Simulation summary

1. α-germanium, nearest-neighbor As_Ge–V_Ge pair, spin-polarized, total moment 1 μB at charge state 0 and 0 μB at charge state -1: HISS (remark: the spin is unsure; a lower electronic state was found; such values missed their lab check) vertical emission energy for radiative capture of an electron by the defect in charge state 0 0.43 eV, vertical absorption energy for exciting an electron from the defect at charge -1 to the conduction band 0.86 eV, photon energy of vertical emission on hole capture at charge -1, if radiative 0.20 eV, vertical absorption energy for exciting a valence band electron to the defect at charge 0 0.63 eV
2. reaction CoCp(CO)2* → Co(CO)2* + (Cp)* on Co/Si-terminated CoSi(100) precovered with 1.9 (Cp) per nm², cell cross-section 1.56 nm^2: harmonic transition-state theory on r2SCAN+rVV10//rev-vdW-DF2 (remark: the same calculation in rev-vdW-DF2 missed its lab check on clean surfaces' barriers; the energy of spin polarization is rev-vdW-DF2's; an adsorbed state may be short-lived; the barrier may be far too high, as the path may not begin at the reactant's lowest pose; the slab's lower magnetic state isn't used; may be too fast, as any rise to the separated fragments isn't counted) log10 of the forward rate constant in s⁻¹ at 200 °C 4.8, log10 of the forward rate constant in s⁻¹ at 300 °C 6.5, log10 of the forward rate constant in s⁻¹ at 400 °C 7.6
3. wurtzite gallium nitride, nearest-neighbor Cd_Ga–Fe_Ga pair, charge 0, spin 2, about C1 symmetry, nucleus: Ga with 4 N at 1.93 to 1.99 Å, 3.17 Å from the atom with the most spin: DD-PBE0 on HSE06 geometries (remark: the isotropic part lacks core polarization) ⁶⁹Ga isotropic hyperfine coupling 11.8 MHz, b(⁶⁹Ga) (axial hf term, A∥ = a + 2b) 0.44 MHz
4. rhombohedral perovskite lanthanum aluminate, V_Al, spin-polarized, total moment 3 μB at charge state +2 and 2 μB at charge state +1: HSE06 hybrid DFT (remark: the same atoms are lower as another defect; the spin is unsure) ε(1+/2+) − Ev 0.61 eV, Ec − ε(1+/2+) 4.86 eV